Al2PAs on Ga2PAs at +0% strain, cation first
functional: DFT (PBEsol)
size of the barrier's strain: 0.422 %

CeZr2Mo6 (P-3m1)
functional: DFT (PBE)
density: 8.78 g/cm³
energy above competing phases: 81 meV/atom
cohesive energy: 6.08 eV/atom
states at Fermi level: 0.94 per eV per atom

YRu2 (P63/mmc)
functional: r2SCAN meta-GGA
density: 9.14 g/cm³
energy above competing phases: -123 meV/atom
cohesive energy: 5.89 eV/atom

BaY2NiO5 (Immm)
functional: r2SCAN meta-GGA
density: 6.15 g/cm³
energy above competing phases: 12 meV/atom
cohesive energy: 6.29 eV/atom

BAs (dopant: Be, doping density: 10^18.78/cm³, growth: 900 °C at anion share 0)
functional: VASP (PBEsol)
remark: in holes, at the solubility limit
log10 of the doping limit per cm³: 19.87

TaReO6 (R-3)
functional: r2SCAN+rVV10
volume: 12.7 Å³/atom

Ti2Be2C3 (R-3m)
functional: r2SCAN meta-GGA
volume: 8.7 Å³/atom

NaIrSe2 (R-3m), interstitial H
functional: r2SCAN, against HSE06's band edges
defect's donor level, below the conduction-band bottom: 0.80 eV
defect's acceptor level, above the valence-band top: 0.95 eV
defect's deepest level, from the nearer band edge: 0.80 eV

Li3TaS4 (I-42m)
functional: HSE06 hybrid DFT
theoretical band gap: 3.18 eV

Ba2CuO2Br (R-3m), (10-14) surface plane
functional: r2SCAN+rVV10
surface energy: 0.49 J/m2

InAs (dopant: Be, doping density: 10^20.18/cm³, growth: 900 °C at anion share 0.6)
functional: VASP (PBEsol)
log10 of the holes per cm³: 20.18
acceptor level: 0.0147 eV
supersaturation: -0.0194 eV

CaPt3S4 (Pm-3n), (211) surface plane
functional: r2SCAN+rVV10
surface energy: 1.13 J/m2

LiSr2PdH5 (Pmmm)
functional: r2SCAN meta-GGA
volume: 12.5 Å³/atom

{Ca8Y4}[Hf8](Al12)O48 (dopant: Ce)
functional: ΔSCF with PBEsol
emission energy: 2.765 eV

crystal of CuScO2 with strontium doping of 10^20.7 per cm³, thermally annealed at 400 °C following 1100 °C growth at anion share 1 and copper share 0.5 under hydrogen at 10^−2 bar
functional: our DFT code (r2SCAN)
remark: hydrogen from H2 or its compound with the anion, whichever gives it the lower chemical potential
acceptor level: 0.256 eV

Sc3NiC4 (Immm), (112) surface
functional: RPBE
remark: on (112), nearest to C and Ni
barrier to splitting gaseous N2 in RPBE: 1.25 eV

SrSnO3 (Imma)
functional: r2SCAN+rVV10
density-of-states mass of the electrons: 0.34 mₑ
electron mass in the lightest direction: 0.30 mₑ
electron mass in the heaviest direction: 0.37 mₑ
electrons' distance to the next band at their edge: 3.73 eV
density-of-states mass of the holes: 4.72 mₑ
hole mass in the lightest direction: 1.25 mₑ

CaZnSi (P-6m2)
functional: r2SCAN meta-GGA
density: 3.48 g/cm³
energy above competing phases: 15 meV/atom
cohesive energy: 3.26 eV/atom
states at Fermi level: 0.29 per eV per atom

NbC on nitride planes Al·Al·Al·Al·Al·Al·Al·Al·Al·Al·Al·Al on GaN at −0.2% strain, In in channel plane 2
functional: DFT (PBEsol)
remark: planes in order from the GaN
least buckling of a nitride plane: 0.57 Å
depth of the electron gas: 3.61 Å

ordered IrGe0.5Si0.5 (Pmc21)
functional: r2SCAN meta-GGA
magnetic moment: 0.00 μB/atom

SrCCl (C2/m)
functional: HSE06 hybrid DFT
theoretical least direct gap: 5.39 eV

Hf2Br6Cl (P-1)
functional: vdW-DF-cx, for its lowest face
surface energy: 0.11 J/m²
ionisation energy of the face: 4.64 eV

AcPd2In3 (P6/mmm)
functional: DFT (PBE)
density: 9.25 g/cm³
energy above competing phases: 12 meV/atom
cohesive energy: 3.60 eV/atom
states at Fermi level: 0.46 per eV per atom

ZnAl2O4 spinel (Fd-3m)
functional: HSE06 hybrid DFT
theoretical least direct gap: 5.99 eV